Simulation summary

3R-zirconium dichloride by r2SCAN -> net magnetization 0.00 μ_B/atom
Gd2SnO5 [Pnma] by r2SCAN+rVV10 (remark: the magnetic order is undecided) -> net magnetization 0.00 μ_B/atom
Ag₃ScGeO₅ [No. 36] by r2SCAN -> net magnetization 0.00 μ_B/atom
Mn2Rh2S5 [Pca21] by r2SCAN+rVV10 -> net magnetization 0.00 μ_B/atom